Simulation summary

Ti₂Al [P6₃/mmc]; rev-vdW-DF2; mean density of states in a window of roughly ±0.2 eV centred on E_F 1.149 states/eV per atom
La₂Rh₂Ag [P2/m], biaxially strained by -1.2% in the (001) plane; r²SCAN+SOC; mean density of states in a window of roughly ±0.2 eV centred on E_F 0.508 states/eV per atom
ZnZr3N4 [I4/mmm]; HSE; mean density of states in a window of roughly ±0.2 eV centred on E_F 0.205 states/eV per atom
RuPdZn₂ [P4/mmm]; HSE; mean density of states in a window of roughly ±0.2 eV centred on E_F 0.686 states/eV per atom; Fermi velocity averaged over the Fermi surface 3.792 10⁵ m/s